| Compound | Symmetry | Case | Theory | Remark | Result |
|---|---|---|---|---|---|
| clean Y2O3(111) slab with the bixbyite structure | - | reaction Y(SCH3)* + CH3SH(g) → Y(SCH3)2* + H* (on O) at a top Y atom (originally bonded to 5 O), 1.94 nm² supercell | RPBE//r2SCAN+rVV10 | not checked against measurements; a state may be metastable | ΔE_uptake of the ligand -0.37 eV |
| monoclinic InGaZnO4 | P2/m, No. 10 | nitrogen-vacancy pair (NO–VIn), Ga and Zn ordered in rows, charge +1, spin 1/2, on the In site with 6 O at a mean 2.19 Å and the O site with 1 Ga and 3 In at a mean 2.15 Å, about C1 symmetry, nucleus: O with 1 N at 1.38 Å, 1 Ga at 2.11 Å and 2 In at 2.42 to 2.44 Å, 1.38 Å from the atom with the most spin | r2SCAN on HSE06 geometries | - | ¹⁷O quadrupole coupling constant -10.6 MHz; integrated spin magnetization in the atom's Voronoi volume 0.106 electrons |
| clean Ru(0001) surface | - | band of the bend of CH bonded to two C and two Ru (mixed with the skeletal bend at CH bonded to two C and two Ru; bend of CH bonded to two C and Ru; the lower in wavenumber of 2 such; one mode per cell) at the reacting site after the step RuCp2 → Ru(C5H5)* + C5H5*, 1.0 nm² surface cell | rev-vdW-DF2 | not checked against measurements; the product may have lower forms | I_IR per cell (E ⊥ surface) 2.0 km/mol |
| amorphous 2:1:2 indium-gallium-zinc oxide | - | O atom (bonded to 3 In and 1 Ga at 1.86 to 2.35 Å), quenched structure 5, no defects | LAK on r2SCAN geometries | such values missed their lab check; a learned potential made the glass; the sign means little, as η is near 1 | ¹⁷O quadrupole coupling constant (C_Q) -2.00 MHz |
| anatase TiO2 with 1 Pb for Ti and 2 Ta for Ti in 16 formula units | - | lowest arrangement found, stress-free, space group P1, the ideal anatase cell's axes a ≤ b | PBEsol | the same calculation in r2SCAN+rVV10 missed its lab check; the cell is polar, so this may be a frozen ferroelectric's response | soft phonon frequency for polarization along a 195 1/cm; frequency of the soft mode polarized along b 140 1/cm; soft-mode frequency (E ∥ c) 256 1/cm; a-axis soft-mode contribution normalized to the a-axis ionic dielectric constant 0.12; fraction of the b-axis ionic permittivity due to the soft mode 0.11; soft-mode fraction of the ionic dielectric constant along c 0.14 |
| hexagonal La2O3 | - | beryllium–vacancy pair moving on the lanthanum sublattice, path: the lowest for long-range travel within one plane, charge -4 | HSE06 | the pair may not be bound; not checked against measurements | activation energy for migration 0.69 eV |
| TiN(111)/o-Hf0.5Zr0.5O2/TiN(111) heterostructure with extra O at an areal density of 5.6 nm⁻² | - | Hf atom (bonded to 6 O at 2.05 to 2.37 Å and 1 N at 2.09 Å; bonded to the added N; 2.8 Å into the orthorhombic Hf0.5Zr0.5O2 from the electrode's outer plane that the polarization points towards) at interstitial N (1.5 Å outside the electrode's outer plane that the polarization points towards) in a stack | PBEsol ΔSCF on r2SCAN geometries | atoms' shifts narrowly missed their lab check; one small model of the interface; the oxide has a head-to-head domain wall; includes a wider rearrangement of the stack; a final state screened by an electron from the metal, up to 1 eV under the poorly screened one; the oxide's binding energies are probably too high | offset of the solid's Fermi-referenced Hf 4f binding energy from the vacuum-referenced Hf 4f ionization energy of gaseous HfF4 -8.59 eV |
| cubic Si | Fd-3m, No. 227 | Ta on Si's site at the Frank partial of vacancy type, Burgers vector 1/3⟨111⟩, line along ⟨110⟩, fault plane (111), core structure: 5/7 ring, with every atom fourfold, one defect per 15.4 Å of line | dielectric-dependent r2SCAN hybrid on r2SCAN geometries | the same calculation in r2SCAN missed its lab check | segregation energy to the dislocation for charge state 0, sign chosen so that positive means attraction 2.13 eV |
| pre-reaction complex of the gas-phase oxidative addition Pt(CH3)2 + SiHCl3 → PtH(SiCl3)(CH3)2 | - | in the singlet electronic state | PW6B95-D3(BJ)//ωB97X-D3(BJ) | not checked against measurements | relative enthalpy ΔH at 298 K (isolated reactants taken as zero) -79.2 kJ/mol |
| hydroxylated α-cristobalite SiO2(101) (single silanols, 4.9 OH/nm²) | - | band of the Si-O stretch of OH bonded to Hf and Si (mixed with the torsion of OH bonded to Si; 2 modes per cell) at the reacting site before the step Hf-O-H* + AlMe3 → Hf-O-AlMe2* + CH4 (earlier: HfCl4 binds at O-H and loses Cl as HCl, then H2O replaces the grafted group's Cl with OH, releasing HCl (three times)), 1.6 nm² surface cell | PBEsol | - | average length of the stretching bonds 1.679 angstrom |
| ordered Hf0.5Zr0.5O2 | Pc, No. 7 | yttrium-hydrogen pair (Y_Zr–H_i), polar orthorhombic phase, Hf and Zr in alternate (001) planes, charge -1, spin 1/2, about C1 symmetry, nucleus: Zr with 7 O at 2.04 to 2.31 Å, 3.55 Å from the atom with the most spin | DD-PBE0 on HSE06 geometries | this charge is never the stable one | integrated spin magnetization in the atom's Voronoi volume 0.009 electrons |
| cubic VN | Fm-3m, No. 225 | cleavage on the (110) plane, interlayer spacing 1.45 Å at the cut, mixed V/N termination on both faces | PBEsol on rescaled r2SCAN geometries | not checked against measurements; may be of another magnetic state; in r2SCAN the structure is unstable, or nearly so, even before it's strained | peak cohesive stress in unrelaxed cleavage, approximated by the stress at r2SCAN's peak-stress opening 42.5 GPa |